DFT results

Compound & Space group & Case & Method & Remark & Result \\
\hline
VTa$_{2}$TiN$_{4}$ & P3m1 & - & WC & doubtful: it includes the strain energy of another functional's geometry & E$_{f}$ -1.55 eV/atom \\
UCdO$_{4}$ & R-3m & +1.5% biaxial strain in the (0001) plane & DFT (PBEsol) & - & hole effective mass (harmonic mean over directions) 1.454 mₑ; strain energy E$_{s}$ 3.515 meV per atom; ⟨σ$_{∥}$⟩ (tension positive) 2.933 GPa \\
CdIn2Se4 & P-42m & - & PET-OMat-S (machine-learned potential) & - & stiffness matrix element C44 18.85 GPa; Poisson's ratio (Voigt–Reuss–Hill average) 0.280; longitudinal sound velocity v$_{l}$ (polycrystalline) 3.035 km/s; polycrystalline shear wave velocity 1.678 km/s; Debye temperature from elastic constants 178.4 K \\
Ge$_{3}$AsO$_{4}$F$_{3}$ & R3 & at 8 GPa & r2SCAN meta-GGA & - & lattice constant a 10.68 Å; unit-cell parameter c 4.398 Å; mass per unit volume 4.743 g/cc; average nearest-neighbor distance 1.796 Å; shortest bond length from As to its first coordination sphere 1.683 Å; largest As–ligand distance in the first coordination shell 1.688 Å \\